Simulation summary

BaGeO5Zr [#15], neutral hydrogen interstitial defect (H_i), vs. pure elements, 32 atoms/cell
functional: DFT-HSE06
remark: doubtful: it includes the strain energy of another functional's geometry
formation energy: 2.26 eV

NbOsSb [#216], neutral osmium vacancy (VOs), vs. pure elements, 24 atoms/cell
functional: MS1
formation energy: 3.43 eV

La6O12Ta [#148], neutral hydrogen interstitial defect (H_i), vs. pure elements, 38 atoms/cell
functional: DFT-r2SCAN
formation energy: -2.23 eV

LiNaS4Ta2 [#164], neutral lithium vacancy (VLi), vs. pure elements, 72 atoms/cell
functional: DFT-PBEsol
formation energy: 1.47 eV

HfCrCo [Amm2], neutral Cr vacancy (next to 2 Co, 4 Cr and 6 Hf), 36-atom cell, from the pure elements
functional: DFT-PBEsol
formation energy: 2.77 eV

Au3BiInSb [#11], neutral antimony vacancy (VSb), vs. pure elements, 24 atoms/cell
functional: DFT-r2SCAN
remark: doubtful: it includes the strain energy of another functional's geometry
formation energy: 0.22 eV

La3Ni8Y [#8], neutral nickel vacancy (VNi) (site 4 of 4), vs. pure elements, 36 atoms/cell
functional: DFT-HSE06
remark: doubtful: it includes the strain energy of another functional's geometry
formation energy: 1.61 eV

BaBiPt [#187], neutral platinum vacancy (VPt), vs. pure elements, 24 atoms/cell
functional: DFT-HSE06
remark: doubtful: it includes the strain energy of another functional's geometry
formation energy: 0.92 eV

Al5AsIn2Sb6 [#44], neutral arsenic antisite on the indium site (AsIn) (next to 2 As and 2 Sb), vs. pure elements, 28 atoms/cell
functional: DFT-HSE06
formation energy: 1.79 eV

Sr2Ag4Zn3In [P-4m2], neutral Zn vacancy (4-fold site), 30-atom cell, from the pure elements
functional: DFT-HSE06
remark: doubtful: it includes the strain energy of another functional's geometry
formation energy: 0.75 eV

PdAu9Ag2 [P4/mmm], neutral Au vacancy (site 3 of 4), 24-atom cell, from the pure elements
functional: vdW-DF2
remark: doubtful: it includes the strain energy of another functional's geometry
formation energy: -0.74 eV

Mg3Pt4Zn [I4/mmm], neutral Pt-on-Mg antisite (next to 4 Mg and 8 Pt), 32-atom cell, from the pure elements
functional: DFT-r2SCAN
remark: doubtful
formation energy: 1.23 eV